Computed values

At the PET-OMAD-S (machine-learned potential) level, rhombohedral Ga₅As₄Sb (space group #160) (at 6 GPa) shows an atomic volume of 21.9 Å3/atom. At the PET-OMat-S (machine-learned potential) level, tetragonal Rh₅Cu intermetallic (space group #123) (at 16 GPa) shows an atomic volume of 12.9 Å3/atom. At the MACE-MPA-0 (machine-learned potential) level, Ti2NiAu (space group P4mm) (+1.2% biaxial strain in the (100) plane) shows an atomic volume of 15.4 Å3/atom. At the SOGGA level, Cu2GeS3 (space group Imm2) (+1.2% uniaxial strain along [001]) shows an atomic volume of 17.8 Å3/atom. According to SevenNet-l3i5 (machine-learned potential), LaScIn2O6 (space group R-3) has an atomic volume of 15.5 Å3/atom. According to r2SCAN, orthorhombic Au₃TaSe₂Te₂ (space group #35) has an atomic volume of 29.5 Å3/atom. At the Stillinger-Weber (force field) level, rhombohedral Cd₂Zn₃SSe₄ (space group #160) shows an atomic volume of 24.1 Å3/atom. At the PBEsol level, triclinic AlInGa₂S₄Se₂ (space group #1) (+0.8% strain applied along the [010] axis) shows an atomic volume of 23.4 Å3/atom.